Calculated properties

Q: What does r2SCAN give for Y2Cu4Zn3Al [P-4m2, no. 115]?
A: The ħω_p (intraband, unscreened) is 5.77 eV, the lowest unscreened intraband plasma energy over electric-field directions is 4.38 eV, the lowest plasmon excitation energy is 13.24 eV, the Q_LSP (−ε′/ε″) at 633 nm is 1.6, the αs (opaque sample) is 26 % and the T_lum (film thickness 10 nm) is 48 %.

Task: estimate the r2SCAN result for Ti3RuTe6 [R-3, no. 148].
Answer: bulk modulus K 56 GPa

Task: estimate the r2SCAN result for Ag7Au5 [Pmm2, no. 25].
Answer: Ag 4d contribution to N(EF) in states per eV per Ag atom 0.039 and Au 5d contribution to N(EF) in states per eV per Au atom 0.085

Task: estimate the r2SCAN result for La2IrPtZn [P4/nmm, no. 129].
Answer: number of 5d electrons per platinum atom in filled states 9.1, Pt 5d-band center vs. EF (occupied states) -3.27 eV, number of 3d electrons per zinc atom in filled states 10 and Zn 3d-band center vs. EF (occupied states) -7.48 eV

Task: estimate the r2SCAN result for LaBeGe2 [Cmcm, no. 63].
Answer: electric field gradient Vzz at La 0.72 ×10²¹ V/m², quadrupole asymmetry parameter for lanthanum 0.26, magnitude of the La quadrupole coupling constant 3.60 MHz, La NQR frequency ν_NQR (highest line) 0.766 MHz, electric field gradient Vzz at Be -0.05 ×10²¹ V/m² and quadrupole asymmetry parameter for beryllium 0.95

Task: estimate the HSE06 result for CuZn(OH)3Cl [P21/m, no. 11].
Answer: maximum absolute site-projected moment within Cu spheres 0.76 Bohr magnetons

Q: What does r2SCAN give for Ni4Zn5Ga [C2/m, no. 12]?
A: The ρλ along the worst axis is 14.8 ×10⁻¹⁶ Ω m².

Task: estimate the r²SCAN+U result for Cs2UI4Br2 [P-1, no. 2].
Answer: hole effective mass mh* at 4° from the (100) normal 1.8 m₀, hole eff. mass (10° from [01−1]) 4.6 m₀ and hole eff. mass (9° from [011]) 7.1 m₀

Task: estimate the r2SCAN result for CrAs3 [Im-3, no. 204].
Answer: shortest As–As bond length 2.45 Å and Cr–As nearest-neighbor distance 2.53 Å

Q: What does r2SCAN give for NiPt2 [Pm]?
A: The cell volume per atom is 14 Å^3/atom.

Q: What does r2SCAN give for TbIrIn [P-62m, no. 189]?
A: The optical reflectivity R at 450 nm is 52 %, the optical reflectivity R at 550 nm is 46 %, the optical reflectivity R at 633 nm is 49 % and the optical reflectivity R at 650 nm is 52 %.

Q: What does r²SCAN+rVV10 give for C2H8Cl2CoN4S2 [Cc]?
A: The bulk modulus K is 16 GPa.